When TaNb3Mo4 in Pmmm (+0.8% [010] uniaxial strain) is calculated with PBEsol, the minimum optical phonon frequency ω_min at the Γ point (imaginary modes negative) is 95.11 cm-1.

We ran GAM on Rb2AuI in R-3m and found that its minimum optical phonon frequency ω_min at the Γ point (imaginary modes negative) is 39.38 cm-1, its average high-frequency dielectric constant is 3.099, its directionally averaged long-wavelength refractive index is 1.760 and its n_e − n_o is -0.011.